First-principles data

| Compound | Space group | System | Functional | Density of states within about 0.2 eV of the Fermi energy [states/eV per atom] | E(ε) − E(0) [meV atom⁻¹] | Mean in-plane normal stress in the tension-positive convention [GPa] |
|---|---|---|---|---|---|---|
| trigonal Hf1 S2 Te2 Zr1 | P-3m1 | +0.5% biaxial strain parallel to (0001) | rVV10 | 0.343 | 0.496 | 0.581 |